| crystal | symmetry | system | measured | theory | remark | result |
|---|---|---|---|---|---|---|
| ScAu2Zn | #225 | - | - | DFT (PBEsol) | - | heat of formation -0.63 eV per atom |
| zinc blende GaN | #216 | - | electron mobility = 760 cm²/(V s) (β, 300 K), hole mobility = 40 cm²/(V s) (zincblende, 8e+16 carriers per cm³, p-type, highest measured) | PBEsol on HSE06 bands with spin–orbit coupling | - | directionally averaged electron mobility at 300 K 2087 cm² V⁻¹ s⁻¹; μ_n (∥ strain plane, avg., 300 K) 2087 cm² V⁻¹ s⁻¹; electron mobility μ_e normal to the strain plane at 300 K 2087 cm² V⁻¹ s⁻¹; directionally averaged hole mobility at 300 K 93.53 cm² V⁻¹ s⁻¹; mean mobility of holes parallel to the strained plane at 300 K 93.53 cm² V⁻¹ s⁻¹; μ_p normal to the strained plane at 300 K 93.53 cm² V⁻¹ s⁻¹ |
| C3IN | #11 | under 1.5 GPa pressure | - | r²SCAN+D3(BJ) | - | theoretical min. direct gap 3.135 eV |
| PtMnSe4 | #10 | - | - | rVV10 | not the ground state | net magnetic moment μ 0.47 μB per atom |
| Pt2CdCu | #99 | - | - | rev-vdW-DF2 | - | density of states within about 0.2 eV of the Fermi energy 0.520 states/eV per atom; average Fermi velocity 6.376 10⁵ m/s |
| CdIn2SnAs4 | #121 | - | - | DFT (PBEsol) | - | elastic tensor component C44 33.99 GPa; Poisson's ratio (Hill) 0.302; isotropic aggregate V_P 3.974 km/s; polycrystalline transverse sound velocity 2.116 km/s; Θ_D (elastic) 231.7 K |
| CuGePTe | #160 | - | - | PET-OMAD-S (machine-learned potential) | - | elastic tensor component C44 24.58 GPa; Poisson's ratio (Hill) 0.397 |
| La2PTe | #166 | - | - | DFT (PBEsol) | without LO-TO splitting | highest-frequency Γ mode without LO–TO splitting 252 cm^-1 |
| Sr3Sc2O6 | #139 | - | - | r2SCAN meta-GGA | without LO-TO splitting | highest-frequency Γ mode without LO–TO splitting 682 cm^-1 |
| BaPtAuIn | #160 | - | - | r²SCAN+SOC | - | average volume per atom 26.7 Å³/atom |
| Ti6RuAlC4 | #187 | - | - | SCAN+rVV10 | doubtful: it includes the strain energy of another functional's geometry | heat of formation -0.88 eV per atom |
| MgZn3STeSe2 | #25 | - | - | r2SCAN meta-GGA | - | total (electronic + ionic) dielectric constant 9.1 |